Within LAK on r2SCAN geometries, an H atom (neighbours In at 1.81 Å (which has 4 O), In at 2.08 Å (4 O); nearest O at 2.61 and 2.72 Å) at an O vacancy holding one H (charge +1; as H on metal; the missing O was bonded to 2 In and 1 Zn; nearest metals In at 1.9 Å, In at 2.0 Å, In at 3.2 Å, Zn at 3.4 Å and In at 3.4 Å) in low-density a-InGaZnO4 model with ρ = 5.53 g·cm⁻³ (remark: such values missed their lab check, which had only other elements; a learned potential made the glass; includes a lasting rearrangement of the glass) is found to have an electric quadrupole coupling constant C_Q of the ²H nucleus of 0.063 MHz and a quadrupolar asymmetry of 0.18.
An H atom (of a hydroxyl; nearest O at 0.990 and 1.75 Å; its O has In at 2.11 Å (which has 5 O), In at 2.15 Å (5 O)) at interstitial H (charge +1; as a hydroxyl; nearest metals In at 2.6 Å, In at 2.6 Å, In at 2.7 Å, In at 3.2 Å and In at 3.5 Å) in amorphous oxide with a metal composition of In:Ga:Zn = 4:1:1 was studied in LAK on r2SCAN geometries (remark: such values missed their lab check, which had only other elements; a learned potential made the glass; the structure isn't a minimum in HSE06), where its electric quadrupole coupling constant C_Q of the ²H nucleus equals 0.215 MHz and its quadrupolar asymmetry equals 0.04.
Within HSE06 on r2SCAN geometries, an H atom (of a hydroxyl; nearest O at 1.004 and 1.61 Å; its O has Ga at 1.89 Å (which has 5 O), Ga at 1.90 Å (5 O)) at interstitial H (charge +1; as a hydroxyl; nearest metals Zn at 2.4 Å, Ga at 2.6 Å, Ga at 2.6 Å, Zn at 2.8 Å and Zn at 2.8 Å) in a-Ga-Zn-O (cation ratio Ga:Zn = 5:1) (remark: such values missed their lab check, which had only other elements; a learned potential made the glass) is found to have an electric quadrupole coupling constant C_Q of the ²H nucleus of 0.178 MHz and a quadrupolar asymmetry of 0.11.
Within LAK on r2SCAN geometries, an H atom (neighbours Ga at 1.56 Å (which has 3 O); nearest O at 2.53 and 2.62 Å) at interstitial H (charge -1; as H on metal; nearest metals Ga at 1.6 Å, Zn at 2.4 Å, Ga at 3.0 Å, Ga at 3.2 Å and Zn at 3.3 Å) in a-Ga-Zn-O (cation ratio Ga:Zn = 1:1) (remark: such values missed their lab check, which had only other elements; a learned potential made the glass; usually not the lowest form at this charge) is found to have an electric quadrupole coupling constant C_Q of the ²H nucleus of 0.074 MHz and a quadrupolar asymmetry of 0.08.
An H atom (of a hydroxyl; nearest O at 0.968 and 2.62 Å; its O has Zn at 2.06 Å (which has 3 O), In at 2.27 Å (6 O), In at 2.34 Å (6 O)) at interstitial H (charge -1; as a hydroxyl; nearest metals Zn at 2.3 Å, In at 2.6 Å, Ga at 2.7 Å, In at 2.8 Å and Ga at 2.8 Å) in amorphous In-Ga-Zn oxide (In:Ga:Zn = 1:1:4) was studied in LAK on r2SCAN geometries (remark: such values missed their lab check, which had only other elements; a learned potential made the glass; it may ionize in a larger cell; metals trap two of the electrons, and in HSE06 such forms are almost never as stable as charge +1), where its electric quadrupole coupling constant C_Q of the ²H nucleus equals 0.295 MHz and its quadrupolar asymmetry equals 0.02.
Within LAK on r2SCAN geometries, an H atom (neighbours Ga at 1.67 Å (which has 3 O), In at 1.87 Å (4 O); nearest O at 2.72 and 2.73 Å) at an O vacancy holding two H (charge +2; as one H on metal and a hydroxyl; the missing O was bonded to 2 In and 1 Ga; nearest metals Ga at 1.7 Å, In at 2.1 Å, Zn at 3.2 Å, In at 3.3 Å and Zn at 3.4 Å) in amorphous oxide with a metal composition of In:Ga:Zn = 5:1:6 (remark: such values missed their lab check, which had only other elements; a learned potential made the glass) is found to have an electric quadrupole coupling constant C_Q of the ²H nucleus of 0.073 MHz and a quadrupolar asymmetry of 0.32.
Within LAK on r2SCAN geometries, an H atom (neighbours Zn at 1.65 Å (which has 3 O), Zn at 1.67 Å (3 O); nearest O at 2.88 and 2.96 Å) at an O vacancy holding one H (charge -1; as H on metal; the missing O was bonded to 1 In and 2 Zn; nearest metals Zn at 1.9 Å, Zn at 2.3 Å, Zn at 2.9 Å, In at 2.9 Å and Zn at 3.3 Å) in amorphous In-Ga-Zn oxide (In:Ga:Zn = 1:1:2) (remark: such values missed their lab check, which had only other elements; a learned potential made the glass; it may ionize in a larger cell; metals trap two of the electrons, and in HSE06 such forms are almost never as stable as charge +1; includes a lasting rearrangement of the glass; the sign means little, as η is near 1) is found to have an electric quadrupole coupling constant C_Q of the ²H nucleus of -0.047 MHz and a quadrupolar asymmetry of 0.97.
An H atom (of a hydroxyl; nearest O at 0.979 and 1.97 Å; its O has In at 2.13 Å (which has 5 O), In at 2.26 Å (6 O), In at 2.56 Å (6 O)) at interstitial H (charge -1; as a hydroxyl; nearest metals In at 2.7 Å, In at 2.7 Å, Ga at 2.9 Å, In at 3.0 Å and In at 3.0 Å) in amorphous In-Ga oxide (In:Ga = 1:1) was studied in HSE06 on r2SCAN geometries (remark: such values missed their lab check, which had only other elements; a learned potential made the glass; metals trap two of the electrons, and in HSE06 such forms are almost never as stable as charge +1), where its electric quadrupole coupling constant C_Q of the ²H nucleus equals 0.255 MHz and its quadrupolar asymmetry equals 0.04.
An H atom (neighbours In at 1.81 Å (which has 5 O), In at 2.29 Å (5 O), In at 2.42 Å (5 O); nearest O at 2.44 and 2.63 Å) at interstitial H (charge -1; as H on metal; nearest metals In at 1.8 Å, In at 2.3 Å, In at 2.4 Å, Zn at 2.7 Å and In at 3.4 Å) in amorphous oxide with a metal composition of In:Ga:Zn = 5:1:3 was studied in LAK on r2SCAN geometries (remark: such values missed their lab check, which had only other elements; a learned potential made the glass; usually not the lowest form at this charge; includes a lasting rearrangement of the glass), where its electric quadrupole coupling constant C_Q of the ²H nucleus equals 0.050 MHz and its quadrupolar asymmetry equals 0.38.
Within r2SCAN meta-GGA, an H atom (neighbours Zn at 1.67 Å (which has 3 O), Ga at 2.01 Å (4 O), In at 2.12 Å (4 O); nearest O at 2.46 and 2.57 Å) at an O vacancy holding one H (charge +1; as H on metal; the missing O was bonded to 1 In, 1 Ga and 2 Zn; nearest metals Ga at 1.8 Å, Zn at 1.9 Å, In at 2.4 Å, Zn at 2.6 Å and Ga at 3.6 Å) in amorphous oxide with a metal composition of In:Ga:Zn = 1:3:2 (remark: such values missed their lab check, which had only other elements; a learned potential made the glass; the sign means little, as η is near 1) is found to have an electric quadrupole coupling constant C_Q of the ²H nucleus of -0.042 MHz and a quadrupolar asymmetry of 0.89.
Within r2SCAN meta-GGA, an H atom (of a hydroxyl; nearest O at 0.995 and 1.69 Å; its O has Ga at 1.96 Å (which has 5 O), In at 2.15 Å (6 O)) at interstitial H (charge +1; as a hydroxyl; nearest metals Ga at 2.4 Å, Ga at 2.5 Å, In at 2.5 Å, Ga at 2.8 Å and Ga at 2.9 Å) in a-In-Ga-O (cation ratio In:Ga = 1:5) (remark: such values missed their lab check, which had only other elements; a learned potential made the glass) is found to have an electric quadrupole coupling constant C_Q of the ²H nucleus of 0.200 MHz and a quadrupolar asymmetry of 0.12.
Within LAK on r2SCAN geometries, an H atom (of a hydroxyl; nearest O at 0.988 and 1.65 Å; its O has Ga at 1.92 Å (which has 5 O), Zn at 1.94 Å (5 O)) at an O vacancy holding two H (charge +2; as one H on metal and a hydroxyl; the missing O was bonded to 2 In and 1 Ga; nearest metals In at 2.1 Å, In at 2.4 Å, Ga at 2.4 Å, Ga at 3.2 Å and Zn at 3.5 Å) in amorphous In-Ga-Zn oxide (In:Ga:Zn = 3:1:2) (remark: such values missed their lab check, which had only other elements; a learned potential made the glass) is found to have an electric quadrupole coupling constant C_Q of the ²H nucleus of 0.211 MHz and a quadrupolar asymmetry of 0.02.
An H atom (neighbours In at 1.95 Å (which has 5 O), In at 2.14 Å (4 O), In at 2.30 Å (6 O); nearest O at 2.41 and 2.57 Å) at an O vacancy holding two H (charge 0; as two H on metals; the missing O was bonded to 4 In; nearest metals In at 2.1 Å, In at 2.2 Å, In at 2.6 Å, In at 2.6 Å and In at 3.5 Å) in a-In-Ga-O (cation ratio In:Ga = 2:1) was studied in LAK on r2SCAN geometries (remark: such values missed their lab check, which had only other elements; a learned potential made the glass; the sign means little, as η is near 1), where its electric quadrupole coupling constant C_Q of the ²H nucleus equals 0.031 MHz and its quadrupolar asymmetry equals 0.98.
An H atom (of a hydroxyl; nearest O at 0.970 and 2.42 Å; its O has In at 2.16 Å (which has 6 O), In at 2.45 Å (6 O)) at interstitial H (charge +1; as a hydroxyl; nearest metals In at 2.5 Å, In at 2.7 Å, Ga at 3.0 Å, In at 3.2 Å and In at 3.3 Å) in amorphous oxide with a metal composition of In:Ga:Zn = 1:4:1 was studied in HSE06 on r2SCAN geometries (remark: such values missed their lab check, which had only other elements; a learned potential made the glass), where its electric quadrupole coupling constant C_Q of the ²H nucleus equals 0.291 MHz and its quadrupolar asymmetry equals 0.08.
Within HSE06 on r2SCAN geometries, an H atom (neighbours In at 1.89 Å (which has 5 O), In at 1.90 Å (4 O); nearest O at 2.42 and 2.44 Å) at interstitial H (charge -1; as H on metal; nearest metals In at 1.9 Å, In at 1.9 Å, In at 2.6 Å, In at 2.6 Å and In at 3.8 Å) in amorphous-phase In2O3 (remark: such values missed their lab check, which had only other elements; a learned potential made the glass; usually not the lowest form at this charge) is found to have an electric quadrupole coupling constant C_Q of the ²H nucleus of 0.047 MHz and a quadrupolar asymmetry of 0.48.
Within HSE06 on r2SCAN geometries, an H atom (neighbours Ga at 1.71 Å (which has 3 O), In at 1.95 Å (5 O); nearest O at 2.60 and 2.72 Å) at an O vacancy holding one H (charge -1; as H on metal; the missing O was bonded to 1 In and 2 Ga; nearest metals Ga at 1.9 Å, In at 2.0 Å, Ga at 2.7 Å, Zn at 3.1 Å and Zn at 3.3 Å) in amorphous In-Ga-Zn oxide (In:Ga:Zn = 2:1:1) (remark: such values missed their lab check, which had only other elements; a learned potential made the glass; it may ionize in a larger cell; metals trap two of the electrons, and in HSE06 such forms are almost never as stable as charge +1) is found to have an electric quadrupole coupling constant C_Q of the ²H nucleus of 0.072 MHz and a quadrupolar asymmetry of 0.16.